Simulation summary

With r²SCAN-D4//rev-vdW-DF2, we obtain for solid Ag(C9H27Si4)(C11H20N2) (C9H27Si4 has SMILES C[Si](C)(C)[Si-]([Si](C)(C)C)[Si](C)(C)C, C11H20N2 has SMILES CC(C)(C)n1[c-][n+](C(C)(C)C)cc1) (molecular solid, space group: P21/c, formula units per primitive cell: 4) (remark: the same calculation in rev-vdW-DF2 missed its lab check on differences between like compounds) a static sublimation energy (no vibrations) of 143.0 kJ/mol, a sublimation enthalpy at 298 K (estimated as the static energy minus 2RT) of 138.1 kJ/mol and a D4 dispersion part of the static sublimation energy of 96.6 kJ/mol.